Simulation summary

Compound, Symmetry, System, Method, Computed band gap [eV]
ordered LaCuAl0.5In0.5Ga2, #25, "biaxial ε∥ = +1.5%, (100) plane", r2SCAN+D4, 0.0
HfSn2S5Se, #8, under 1.5 GPa pressure, DFT-LDA, 0.4
TaMo2S4, #12, in the VMo2S4 lattice, DFT (PBEsol), 0.0
In2SnBr4, #12, -, hybrid DFT (HSE06), 2.3
MnCuNi2Al4, P4/mmm, -, HISS, 0.0
C4H5NO3, P212121, -, HSE06+D3, 5.9
HfSSe, #3, -, SOGGA, 1.3
SrLaPSe, #160, -, DFT (PBEsol), 0.9
Rb2GeClBr5, #107, "biaxial ε∥ = +1.6%, (001) plane", GLLB-SC, 2.5
B3P2As, P3m1, -, GW (G0W0@r2SCAN), 1.9
CdAsP, #24, -, DD-PBE0, 0.9
Mo3Ta5, #123, -, DFT-LDA, 0.0
ordered LaAgZn0.5Cd0.5, #164, -, hybrid DFT (HSE06), 0.0
Ca2Ga2O5, #46, -, DFT (PBEsol), 2.3
Lu2Pb2O7, #227, in the Lu2Ru2O7 lattice, DFT (r2SCAN), 2.0
CoCuAs, #216, -, DFT (PBEsol), 0.0